Computed values

formula, space group, method, result
CCo2FeGa, No. 123, mBEEF, density of states N(E) averaged over approximately E_F ± 0.4 eV 0.532 states/eV per atom; spin polarization near the Fermi level -27.82 %; highest spin magnetic moment among all atomic sites 2.193 μ_B
SnGe3S2Se6, Pm, DFT (LDA), density of states N(E) averaged over approximately E_F ± 0.4 eV 0.320 states/eV per atom
C4Mo7V, No. 156, OFR2, density of states N(E) averaged over approximately E_F ± 0.4 eV 0.485 states/eV per atom; formation energy referenced to the P-3m1 phases of CV2 and CMo2 -15.24 meV per atom
CoNiPt2, No. 12, rev-vdW-DF2, density of states N(E) averaged over approximately E_F ± 0.4 eV 1.392 states/eV per atom; spin polarization near the Fermi level -55.05 %; highest spin magnetic moment among all atomic sites 1.883 μ_B